DFT-HSE06 run on sodium copper sulfide NaCuS (space group P6₃/mmc) finished: computed E_g (direct) = 1.51 eV
DD-r²SCANH run on Al₂Si₃O₈F₂ (space group P1) finished: difference between the lowest direct and fundamental band gaps (E_dir − E_g) in DD-r2SCANH = 0.00 eV